Calculations on an ordered monolayer of the phosphonic acid C8H19O3P (R-PO(OH)2 → RPO3H* + H*, R = octyl, H* on a surface anion) on pristine α-Al₂O₃(0001) (surface density 5.11 molecules per nm², 1 in each cell) with BEEF-vdW on rev-vdW-DF2 geometries (remark: this kind of calculation missed its lab check; such changes were mostly too negative; protons moved, so the layer isn't quite the equation's product; includes a rearrangement of the surface) yield a change in work function on coating (the step in the vacuum level, with no band bending) of -0.08 eV.

Calculations on an ordered monolayer of the thiol C8H18S (R-SH → RS* + H*, R = octyl, H* on a surface anion) on adsorbate-free monoclinic ZrO₂(-111) surface (surface density 2.25 molecules per nm², 1 in each cell) with rev-vdW-DF2 (remark: this kind of calculation missed its lab check; such changes were mostly too negative) yield a change in work function on coating (the step in the vacuum level, with no band bending) of -0.76 eV.

Calculations on an ordered monolayer of the sulfonic acid C4H10O3S (R-SO3H → RSO3* + H*, R = butyl, H* on a surface anion) on adsorbate-free monoclinic HfO₂(001) surface (surface density 2.53 molecules per nm², 2 in each cell) with BEEF-vdW on rev-vdW-DF2 geometries (remark: this kind of calculation missed its lab check; such changes were mostly too negative; includes a rearrangement of the surface) yield a change in work function on coating (the step in the vacuum level, with no band bending) of -1.35 eV.

With r2SCAN+rVV10 on rev-vdW-DF2 geometries, we obtain for an ordered monolayer of the carboxylic acid C9H18O2 (R-COOH → RCOO* + ½ H2, R = octyl) on bare W(110) (4.72 molecules per nm², 1 per cell) (remark: this kind of calculation missed its lab check; such changes were mostly too negative) a change in work function on coating of -2.42 eV.

With rev-vdW-DF2, we obtain for an ordered monolayer of the alkene C14H12 (Si-H* + R-CH=CH2 → Si-CH2CH2R*, R = biphenyl-4-yl) on Si(100)-(2×1), with one H on each dimer atom (3.38 molecules per nm², 2 per cell) (remark: this kind of calculation missed its lab check; such changes were mostly too negative) a change in work function on coating (the step in the vacuum level, with no band bending) of -0.57 eV.

With optB88-vdW on rev-vdW-DF2 geometries, we obtain for an ordered monolayer of the phosphonic acid C12H27O3P (R-PO(OH)2 → RPO3H* + ½ H2, R = dodecyl) on clean gold (111) surface (surface density 3.92 molecules per nm², 2 in each cell) (remark: this kind of calculation missed its lab check; such changes were mostly too negative; noisy by about 0.05 eV; without the herringbone reconstruction) a change in work function on coating of -1.07 eV.

Calculations on an ordered monolayer of the carboxylic acid C12H24O3 (R-COOH → RCOO* + H*, R = 11-hydroxyundecyl, H* on a surface anion) on adsorbate-free monoclinic WO₃(001) surface (surface density 1.84 molecules per nm², 1 in each cell) with optB88-vdW on rev-vdW-DF2 geometries (remark: this kind of calculation missed its lab check; such changes were mostly too negative; protons moved, so the layer isn't quite the equation's product) yield a change in work function on coating (the step in the vacuum level, with no band bending) of -1.26 eV.

Calculations on an ordered monolayer of the phosphonic acid C12H27O3P (R-PO(OH)2 → RPO3* + H2, R = dodecyl) on clean copper (111) surface (surface density 5.21 molecules per nm², 2 in each cell) with rev-vdW-DF2 (remark: this kind of calculation missed its lab check; such changes were mostly too negative; includes a rearrangement of the surface; without spin, though the layer may be magnetic) yield a change in work function on coating of -0.61 eV.

Calculations on an ordered monolayer of the amine C8H19N (R-NH2 → RNH2*, R = octyl) on clean cobalt (0001) surface (surface density 4.76 molecules per nm², 1 in each cell) with BEEF-vdW on rev-vdW-DF2 geometries (remark: this kind of calculation missed its lab check; such changes were mostly too negative) yield a change in work function on coating of -2.90 eV.

With BEEF-vdW on rev-vdW-DF2 geometries, we obtain for an ordered monolayer of the sulfonic acid C12H26O3S (R-SO3H → RSO3* + H*, R = dodecyl, H* on a surface anion) on pristine Cu₂O(111) (surface density 3.23 molecules per nm², 1 in each cell) (remark: this kind of calculation missed its lab check; such changes were mostly too negative; a non-stoichiometric surface may be more stable; includes a rearrangement of the surface) a change in work function on coating (the step in the vacuum level, with no band bending) of -0.83 eV.

Calculations on an ordered monolayer of the alcohol C12H26O (R-OH → RO* + ½ H2, R = dodecyl) on clean molybdenum (110) surface (surface density 4.77 molecules per nm², 1 in each cell) with r2SCAN+rVV10 on rev-vdW-DF2 geometries (remark: this kind of calculation missed its lab check; such changes were mostly too negative) yield a change in work function on coating of -2.22 eV.

With BEEF-vdW on rev-vdW-DF2 geometries, we obtain for an ordered monolayer of the phosphonic acid C12H27O3P (R-PO(OH)2 → RPO3* + H2, R = dodecyl) on bare TiN(100) (3.74 molecules per nm², 1 per cell) (remark: this kind of calculation missed its lab check; such changes were mostly too negative) a change in work function on coating of 0.80 eV.

Calculations on an ordered monolayer of the thiol C4H10S (R-SH → RS* + ½ H2, R = butyl) on clean rhodium (111) surface (surface density 5.36 molecules per nm², 1 in each cell) with optB88-vdW on rev-vdW-DF2 geometries (remark: this kind of calculation missed its lab check; such changes were mostly too negative; noisy by about 0.05 eV) yield a change in work function on coating of -1.93 eV.

Calculations on an ordered monolayer of the aminosilane C12H29NSi (O-H* + R-SiMe2(NMe2) → O-SiMe2R* + HNMe2, R = octyl) on hydroxylated (0001) surface of α-quartz SiO₂ (geminal silanols, 9.7 OH/nm²) (surface density 2.44 molecules per nm², 2 in each cell) with r2SCAN+rVV10 on rev-vdW-DF2 geometries (remark: this kind of calculation missed its lab check; such changes were mostly too negative) yield a change in work function on coating (the step in the vacuum level, with no band bending) of -0.98 eV.

Calculations on an ordered monolayer of the thiol C4H10S (R-SH → RS* + H*, R = butyl, H* on a surface anion) on bare wurtzite ZnO(10-10) (surface density 3.98 molecules per nm², 2 in each cell) with BEEF-vdW on rev-vdW-DF2 geometries (remark: this kind of calculation missed its lab check; such changes were mostly too negative) yield a change in work function on coating (the step in the vacuum level, with no band bending) of -0.57 eV.

Calculations on an ordered monolayer of the phosphonic acid C11H25O3P (R-PO(OH)2 → RPO3H* + ½ H2, R = undecyl) on clean ruthenium (0001) surface (surface density 3.17 molecules per nm², 1 in each cell) with rev-vdW-DF2 (remark: this kind of calculation missed its lab check; such changes were mostly too negative) yield a change in work function on coating of -2.26 eV.

With rev-vdW-DF2, we obtain for an ordered monolayer of the thiol C4H10S (R-SH → RS* + H*, R = butyl, H* on a surface anion) on pristine anatase TiO₂(101) (surface density 3.45 molecules per nm², 2 in each cell) (remark: this kind of calculation missed its lab check; such changes were mostly too negative; protons moved, so the layer isn't quite the equation's product) a change in work function on coating (the step in the vacuum level, with no band bending) of -1.17 eV.